InGaAl₂O₆ in C2/c by HSE06 → calculated least direct gap 3.54 eV
Mg₂CdO₃ in P3̄m1 by r2SCAN → calculated least direct gap 2.87 eV
MgCdO2 in R-3m by r2SCAN → calculated least direct gap 2.50 eV
Ge3AsP2 in C2/m by r²SCAN+rVV10 → calculated least direct gap 0.85 eV
Sc₂WO₆ in P321 by HSE06 → calculated least direct gap 4.67 eV, calculated band gap with spin-orbit coupling 4.50 eV
ZrSi₂O₆ in C2/c by HSE06 → calculated least direct gap 6.88 eV, calculated band gap with spin-orbit coupling 6.79 eV
Pb₂Y₂O₇ in Fd3̄m by HSE06 → calculated least direct gap 2.32 eV, calculated band gap with spin-orbit coupling 2.27 eV
Ba₃Hf₂O₇ in I4/mmm by HSE06 → calculated least direct gap 5.29 eV, calculated band gap with spin-orbit coupling 5.17 eV
Mg₂ZnSe₂S in Cmc2₁ by HSE06 → calculated least direct gap 3.54 eV, calculated band gap with spin-orbit coupling 3.45 eV
Ra₂CaO₃ in P3̄m1 by r2SCAN → calculated least direct gap 2.68 eV
Ga4SiO8 in C2/m by HSE06 → calculated least direct gap 4.62 eV, calculated band gap with spin-orbit coupling 4.60 eV
Mg₂ZnS₃ in Cmc2₁ by HSE06 → calculated least direct gap 4.23 eV
ordered CdSe₀.₂S₀.₈ in R3m by HSE06 → calculated least direct gap 1.68 eV, calculated band gap with spin-orbit coupling 1.56 eV
SrCa₂O₃ in Immm by HSE06 → calculated least direct gap 5.16 eV, calculated band gap with spin-orbit coupling 5.05 eV
TaNbO₂N₂ in C2/m by r2SCAN → calculated least direct gap 2.39 eV
Ba₂InSbO₆ in Fm3̄m by HSE06 → calculated least direct gap 2.62 eV